Computed values

When interstitial O near the interface of amorphous HfO2 on amorphous In2O3 (5.0 Å into the amorphous In2O3 from interface 2, bonded to 2 In + 1 O at charge +2, bonded to 3 In at charge -2) is calculated with r2SCAN meta-GGA (remark: one site in one model; one charge is only metastable; the glass itself may hold the carrier; the defect moves or rebonds away from this site; its depth differs with its charge; the same calculation in HSE06 missed its lab check), the ε(+2/+1) − E_VBM, a-In2O3 is 1.13 eV.